First-principles data

HSE06 at r2SCAN's lattice gives a pair made of silicon on the zirconium site and hafnium on the zirconium site in m-zirconium dioxide (charge state 0, C1 symmetry) (remark: the structure may be metastable in r2SCAN) a ⟨d(Si–O)⟩ over 3 O neighbors of the defect Si of 1.651 angstrom.